Computed values

Crystal	Symmetry	Case	Theory	Remark	Result
Hf2N2ClBr	-	sheet	PBE	doubtful	CBM depth below vacuum 4.2 eV
WMo3S8	Pmm2	-1% biaxial strain in the (010) plane	GFN1-xTB (tight binding)	doubtful: it relaxed to a cell whose proportions differ from the given one's by over 8%	theoretical E_gap 1.2 eV